Computed values

(111)-oriented CoSi2 with a bare surface ending in the atomic planes Si, Co, Si, I atom (in I3Ti; bonded to Ti, and to Co of the surface) of reacted TiI4 (split into I3Ti (on Co and Si) and I (on Co and Si)), adsorbed at an areal density of 0.91/nm² by r2SCAN ΔSCF on r2SCAN+rVV10 geometries (remark: its lab check passed, but had no case like this; other products may be lower) => BE(I 3d5/2) relative to the Fermi edge with single-line experimental calibration 619.62 eV
fluorinated anatase TiO2(101), with 5.2 terminal F and 5.2 bridging F per nm², I atom (bonded to Ti of the surface) of reacted SiH2I2 (split into FH2ISi (with F from the slab, with no bond to the surface) and I (on Ti)), coverage 0.86 per nm² by HSE06 ΔSCF on r2SCAN+rVV10 geometries (remark: its lab check passed, but had no case like this; other products may be lower) => EB(I 3d5/2) (adsorbate-free surface E_vac = 0, calibrated to one experimental line) 625.77 eV
hydroxyl-terminated α-Al2O3(0001) at a bridging OH coverage of 15.3 nm⁻², I atom (bonded to Al; accepting 2 H bonds from O; one of 3 alike) of intact adsorbed AlI3, adsorbed at an areal density of 0.73/nm² by HSE06 ΔSCF on r2SCAN+rVV10 geometries (remark: its lab check passed, but had no case like this) => EB(I 3d5/2) (adsorbate-free surface E_vac = 0, calibrated to one experimental line) 622.70 eV
a-SiO2 with OH coverage of 4.1 nm⁻², I atom (in a molecule with no bond to the surface; bonded to Si; one of 4 alike) of intact adsorbed SiI4, adsorbed at an areal density of 0.69/nm² by HSE06 ΔSCF on r2SCAN+rVV10 geometries (remark: its lab check passed, but had no case like this; one small patch, and a learned potential made the glass; the surface is metastable, as it has a lower form) => EB(I 3d5/2) (adsorbate-free surface E_vac = 0, calibrated to one experimental line) 625.86 eV